Computed values

Formula & Space group & Case & Theory & Remark & Result \\
\hline
hexagonal La$_2$O$_3$ & P$\bar{3}$m1 & defect pair of Ge incorporated on the La sublattice and Si incorporated on the La sublattice, charge +1, spin 1/2, about C1 symmetry, nucleus: Si with 4 O at 1.64 to 1.67 Å and 2 La at 3.24 to 3.25 Å, part of the defect, 3.73 Å from the atom with the most spin & HSE06 & this charge is never the stable one; the isotropic part lacks core polarization & ²⁹Si isotropic hf coupling (A$_{xx}$ + A$_{yy}$ + A$_{zz}$)/3 -0.29 MHz; anisotropic ²⁹Si hyperfine constant b (A∥ = a + 2b) -0.35 MHz \\
4H-SiC & P63mc & S on C's site next to a vacancy of C, 4H polytype, charge +1, spin 1/2, on the hexagonal site of C and the quasi-cubic site of C, about Cs symmetry, nucleus: Si with 4 C at 1.88 to 1.91 Å, 3.1 Å from the atom with the most spin, mean of 2 alike & DD-PBE0 on HSE06 geometries & the isotropic part lacks core polarization & ²⁹Si isotropic hf coupling (A$_{xx}$ + A$_{yy}$ + A$_{zz}$)/3 -9.57 MHz; anisotropic ²⁹Si hyperfine constant b (A∥ = a + 2b) -0.90 MHz \\
amorphous indium-gallium oxide (1:2 In:Ga) & - & Ga atom (with a share of the trapped electrons; neighbours O at 1.84, 1.84 and 1.99 Å; nearest metal In at 2.54 Å; 4.52 Å from the defect) at interstitial H (charge -1; as a hydroxyl; nearest metals Ga at 2.5 Å, In at 2.7 Å, Ga at 3.1 Å, In at 3.2 Å and Ga at 3.2 Å) & LAK ΔSCF on r2SCAN geometries & not checked against measurements; a learned potential made the glass; the structure isn't a minimum in HSE06; metals trap two of the electrons, and in HSE06 such forms are almost never as stable as charge +1; includes a lasting rearrangement of the glass; without the cell's charged background, about 0.2 eV higher per unit of positive charge & Ga 2p core-level shift (CLS) from the mean Ga binding energy in the pristine film -0.53 eV \\
monoclinic HfO2 & P21/c & F on O's site next to Nb on Hf's site, charge +1, spin 1/2, on the O site with 3 Hf at a mean 2.08 Å, about C1 symmetry, nucleus: Nb with 6 O at 1.99 to 2.21 Å and 1 F at 2.22 Å, part of the defect and with the most spin & PBEsol on HSE06 geometries & not checked against measurements & ⁹³Nb quadrupolar coupling constant (C$_Q$) 92.3 MHz \\
adlayer of acac on Rh(100) & - & 1.16 nm² cell, acac: acetylacetonate & r2SCAN+rVV10//rev-vdW-DF2 & not checked against measurements & ΔE$_f$ per adsorbate at θ = 0.9 nm⁻² (ref. CH$_4$(g), H$_2$O(g), H$_2$(g)) 4.02 eV; ΔE$_f$ per adsorbate at θ = 1.7 nm⁻² (ref. CH$_4$(g), H$_2$O(g), H$_2$(g)) 3.84 eV; ΔE$_f$ per adsorbate at θ = 2.6 nm⁻² (ref. CH$_4$(g), H$_2$O(g), H$_2$(g)) 4.15 eV; ΔE$_f$ per adsorbate at θ = 3.4 nm⁻² (ref. CH$_4$(g), H$_2$O(g), H$_2$(g)) 4.66 eV; ΔE$_f$ per adsorbate at θ = 4.3 nm⁻² (ref. CH$_4$(g), H$_2$O(g), H$_2$(g)) 5.20 eV \\
polar orthorhombic (Pca21) ZrO$_2$ with Pr on 12.5% of the cation sites and compensating vacancies on 3.12% of the O sites & - & fully relaxed, single Zr$_{28}$Pr$_4$O$_{62}$ SQS & r2SCAN+rVV10 & the polar phase is strongly distorted & crystal volume per cation-sublattice site 35.00 Å^3; mean polar off-site displacement of the anion sublattice from fluorite 0.176 Å \\
shorted Al$_{0.86}$Sc$_{0.14}$N thin-film capacitor (wurtzite structure, (0001) orientation) with MoN(0001) electrodes terminated by molybdenum & - & 8 cation planes thick, ordered alloy with zigzag chains of the rarer cation, NiAs-type MoN strained to fit the film, abrupt single-domain model, planes numbered from the interface P points away from & r2SCAN+rVV10 & not checked against measurements & polar cation–anion offset (out of plane, cation plane no. 1) 0.58 Å; polar cation–anion offset (out of plane, cation plane no. 2) 0.56 Å; polar cation–anion offset (out of plane, cation plane no. 3) 0.57 Å; polar cation–anion offset (out of plane, cation plane no. 4) 0.57 Å; polar cation–anion offset (out of plane, cation plane no. 5) 0.57 Å; polar cation–anion offset (out of plane, cation plane no. 6) 0.57 Å \\
slab of Ge(111) whose top-layer atoms are each capped with one H & - & etch step (*Ge)Si(OH)3 + HF(g) → *GeH + SiF(OH)3(g) (HF breaking the last Si-Ge back bond), simulation box with 1.25 nm² in-plane area & HSE06-D3(BJ)//r2SCAN+rVV10 & its k-points omit Γ, so the gap may be too wide & calculated band gap of the thin slab before the reaction step, including surface states 1.82 eV; E$_{HOMO}$ − E$_{vac}$ of the slab before reaction -4.78 eV; E$_{LUMO}$ (slab, before reaction, vs. vacuum) -2.96 eV; calculated E$_{gap}$ (thin slab, incl. surface states, TS) 1.83 eV; calculated band gap E$_g$ of the thin slab after reaction (surface states included, any gas-phase product removed) 1.82 eV; vacuum-referenced energy of the slab's highest occupied state after reaction and desorption of any volatile product -4.87 eV \\